compound & space group & theory & result \\
\hline
SrIr3Ge2 & P6/mmm & r2SCAN meta-GGA & Im ε$_{inter}$ at ħω = 3 eV 8.2; Im ε$_{inter}$ at ħω = 5 eV 5.9 \\
Nb6VGa & Pm-3 & r2SCAN meta-GGA & Im ε$_{inter}$ at ħω = 3 eV 17; Im ε$_{inter}$ at ħω = 5 eV 11 \\
IrPt$_{2}$Ge$_{4}$ & C2/m & r2SCAN meta-GGA & Im ε$_{inter}$ at ħω = 3 eV 15; Im ε$_{inter}$ at ħω = 5 eV 13 \\
LaYIn$_{2}$ & P4/mmm & r2SCAN meta-GGA & Im ε$_{inter}$ at ħω = 3 eV 9.9; Im ε$_{inter}$ at ħω = 5 eV 5.6 \\
ZrVB$_{3}$ & Cmcm & r2SCAN meta-GGA & Im ε$_{inter}$ at ħω = 0.5 eV 64; Im ε$_{inter}$ at ħω = 0.75 eV 44; Im ε$_{inter}$ at ħω = 1 eV 36; Im ε$_{inter}$ at ħω = 1.25 eV 31; Im ε$_{inter}$ at ħω = 1.5 eV 27; Im ε$_{inter}$ at ħω = 2 eV 21 \\
Mg4Pt & Pbam & r2SCAN meta-GGA & Im ε$_{inter}$ at ħω = 0.5 eV 48; Im ε$_{inter}$ at ħω = 0.75 eV 35; Im ε$_{inter}$ at ħω = 1 eV 32; Im ε$_{inter}$ at ħω = 1.25 eV 25; Im ε$_{inter}$ at ħω = 1.5 eV 23; Im ε$_{inter}$ at ħω = 2 eV 12 \\
Ta$_{2}$PdPt$_{9}$ & P4/mmm & r2SCAN meta-GGA & Im ε$_{inter}$ at ħω = 3 eV 23; Im ε$_{inter}$ at ħω = 5 eV 7.6 \\
Ti$_{4}$SnBiN$_{2}$ & P$\bar{6}$m2 & r2SCAN meta-GGA & Im ε$_{inter}$ at ħω = 3 eV 12; Im ε$_{inter}$ at ħω = 5 eV 9.5 \\
ZrCuAu$_{2}$ & Pmmn & r2SCAN meta-GGA & Im ε$_{inter}$ at ħω = 3 eV 11; Im ε$_{inter}$ at ħω = 5 eV 10 \\
ordered Ba$_{0.5}$Sr$_{0.25}$Ca$_{0.25}$ & Pmmm & r2SCAN meta-GGA & Im ε$_{inter}$ at ħω = 3 eV 2.9; Im ε$_{inter}$ at ħω = 5 eV 1.9 \\
Zr$_{4}$GeP$_{2}$ & Cmcm & r2SCAN meta-GGA & Im ε$_{inter}$ at ħω = 3 eV 13; Im ε$_{inter}$ at ħω = 5 eV 11 \\
Y$_{5}$MgAl$_{4}$ & P4/mmm & r2SCAN meta-GGA & Im ε$_{inter}$ at ħω = 3 eV 13; Im ε$_{inter}$ at ħω = 5 eV 4.0 \\
Sr$_{3}$Ag$_{4}$Al$_{4}$ & I$\bar{4}$3m & r2SCAN meta-GGA & Im ε$_{inter}$ at ħω = 3 eV 7.7; Im ε$_{inter}$ at ħω = 5 eV 3.9 \\
Hf$_{2}$ZrPd$_{3}$ & P4/mmm & r2SCAN meta-GGA & Im ε$_{inter}$ at ħω = 3 eV 4.8; Im ε$_{inter}$ at ħω = 5 eV 12 \\
Ni$_{2}$HfAl & P6$_{3}$/mmc & r2SCAN meta-GGA & Im ε$_{inter}$ at ħω = 0.5 eV 21; Im ε$_{inter}$ at ħω = 0.75 eV 27; Im ε$_{inter}$ at ħω = 1 eV 27; Im ε$_{inter}$ at ħω = 1.25 eV 20; Im ε$_{inter}$ at ħω = 1.5 eV 16; Im ε$_{inter}$ at ħω = 2 eV 12 \\
Sr2GaBi5 & I4mm & r2SCAN+rVV10 & Im ε$_{inter}$ at ħω = 0.5 eV 79; Im ε$_{inter}$ at ħω = 0.75 eV 58; Im ε$_{inter}$ at ħω = 1 eV 46; Im ε$_{inter}$ at ħω = 1.25 eV 35; Im ε$_{inter}$ at ħω = 1.5 eV 28; Im ε$_{inter}$ at ħω = 2 eV 20 \\
Sr$_{2}$AgZn & P2$_{1}$/m & r2SCAN meta-GGA & Im ε$_{inter}$ at ħω = 0.5 eV 71; Im ε$_{inter}$ at ħω = 0.75 eV 50; Im ε$_{inter}$ at ħω = 1 eV 28; Im ε$_{inter}$ at ħω = 1.25 eV 19; Im ε$_{inter}$ at ħω = 1.5 eV 13; Im ε$_{inter}$ at ħω = 2 eV 7.7 \\
La$_{2}$PtCuAu & P2$_{1}$/m & r2SCAN meta-GGA & Im ε$_{inter}$ at ħω = 0.5 eV 74; Im ε$_{inter}$ at ħω = 0.75 eV 55; Im ε$_{inter}$ at ħω = 1 eV 40; Im ε$_{inter}$ at ħω = 1.25 eV 26; Im ε$_{inter}$ at ħω = 1.5 eV 18; Im ε$_{inter}$ at ħω = 2 eV 13 \\
C14 ScOs$_{2}$ & - & r2SCAN meta-GGA & Im ε$_{inter}$ at ħω = 3 eV 19; Im ε$_{inter}$ at ħω = 5 eV 11 \\
CaLa$_{2}$Pd$_{3}$ & P4/mmm & r2SCAN meta-GGA & Im ε$_{inter}$ at ħω = 0.5 eV 34; Im ε$_{inter}$ at ħω = 0.75 eV 13; Im ε$_{inter}$ at ħω = 1 eV 11; Im ε$_{inter}$ at ħω = 1.25 eV 16; Im ε$_{inter}$ at ħω = 1.5 eV 19; Im ε$_{inter}$ at ħω = 2 eV 16 \\
MgCu2-type DyAl$_{2}$ & - & r2SCAN meta-GGA & Im ε$_{inter}$ at ħω = 0.5 eV 52; Im ε$_{inter}$ at ħω = 0.75 eV 35; Im ε$_{inter}$ at ħω = 1 eV 29; Im ε$_{inter}$ at ħω = 1.25 eV 25; Im ε$_{inter}$ at ħω = 1.5 eV 30; Im ε$_{inter}$ at ħω = 2 eV 37 \\
TaMnFeGa & F$\bar{4}$3m & r2SCAN meta-GGA & Im ε$_{inter}$ at ħω = 0.5 eV 49; Im ε$_{inter}$ at ħω = 0.75 eV 41; Im ε$_{inter}$ at ħω = 1 eV 31; Im ε$_{inter}$ at ħω = 1.25 eV 24; Im ε$_{inter}$ at ħω = 1.5 eV 21; Im ε$_{inter}$ at ħω = 2 eV 20 \\
WCr$_{2}$ & Fd$\bar{3}$m & r2SCAN meta-GGA & Im ε$_{inter}$ at ħω = 0.5 eV 92; Im ε$_{inter}$ at ħω = 0.75 eV 50; Im ε$_{inter}$ at ħω = 1 eV 38; Im ε$_{inter}$ at ħω = 1.25 eV 41; Im ε$_{inter}$ at ħω = 1.5 eV 37; Im ε$_{inter}$ at ħω = 2 eV 39 \\
Pd6SnSb & P4/mmm & r2SCAN meta-GGA & Im ε$_{inter}$ at ħω = 3 eV 11; Im ε$_{inter}$ at ħω = 5 eV 6.5 \\
Pd$_{2}$ZnIn$_{2}$ & P$\bar{3}$m1 & r2SCAN meta-GGA & Im ε$_{inter}$ at ħω = 0.5 eV 40; Im ε$_{inter}$ at ħω = 0.75 eV 19; Im ε$_{inter}$ at ħω = 1 eV 15; Im ε$_{inter}$ at ħω = 1.25 eV 9.9; Im ε$_{inter}$ at ħω = 1.5 eV 8.8; Im ε$_{inter}$ at ħω = 2 eV 11 \\
Ca$_{2}$NiIr$_{3}$Sb$_{4}$ & P$\bar{4}$m2 & r2SCAN meta-GGA & Im ε$_{inter}$ at ħω = 0.5 eV 60; Im ε$_{inter}$ at ħω = 0.75 eV 49; Im ε$_{inter}$ at ħω = 1 eV 29; Im ε$_{inter}$ at ħω = 1.25 eV 26; Im ε$_{inter}$ at ħω = 1.5 eV 17; Im ε$_{inter}$ at ħω = 2 eV 9.9 \\
Mg$_{2}$TlIn & R$\bar{3}$m & r2SCAN meta-GGA & Im ε$_{inter}$ at ħω = 0.5 eV 52; Im ε$_{inter}$ at ħω = 0.75 eV 44; Im ε$_{inter}$ at ħω = 1 eV 31; Im ε$_{inter}$ at ħω = 1.25 eV 32; Im ε$_{inter}$ at ħω = 1.5 eV 30; Im ε$_{inter}$ at ħω = 2 eV 18 \\
La$_{6}$SiSe$_{3}$S$_{2}$ & C2/m & r2SCAN+rVV10 & Im ε$_{inter}$ at ħω = 3 eV 4.5; Im ε$_{inter}$ at ħω = 5 eV 7.0 \\
NiAuSn & F$\bar{4}$3m & r2SCAN meta-GGA & Im ε$_{inter}$ at ħω = 0.5 eV 36; Im ε$_{inter}$ at ħω = 0.75 eV 25; Im ε$_{inter}$ at ħω = 1 eV 8.6; Im ε$_{inter}$ at ħω = 1.25 eV 7.0; Im ε$_{inter}$ at ħω = 1.5 eV 13; Im ε$_{inter}$ at ħω = 2 eV 13 \\
CaCu3Zn2 & Cmcm & r2SCAN meta-GGA & Im ε$_{inter}$ at ħω = 3 eV 5.7; Im ε$_{inter}$ at ħω = 5 eV 4.4 \\
AgIn6Ga2 & C2/m & r2SCAN meta-GGA & Im ε$_{inter}$ at ħω = 0.5 eV 185; Im ε$_{inter}$ at ħω = 0.75 eV 131; Im ε$_{inter}$ at ħω = 1 eV 82; Im ε$_{inter}$ at ħω = 1.25 eV 56; Im ε$_{inter}$ at ħω = 1.5 eV 38; Im ε$_{inter}$ at ħω = 2 eV 19 \\
Mg$_{3}$Ag$_{4}$Al & R$\bar{3}$m & r2SCAN meta-GGA & Im ε$_{inter}$ at ħω = 3 eV 7.6; Im ε$_{inter}$ at ħω = 5 eV 2.1 \\